Computed values

Calculations on In<sub>3</sub>P<sub>2</sub>As(11-20) in P3m1 (6.3 Å thick layer) with HSE06@PBE yield a calculated minimum direct band gap of 1.509 eV.
With RPBE, we obtain for the (11-20) surface of Mg5S4Te in R-3m (5.7 Å film) a calculated minimum direct band gap of 0.195 eV.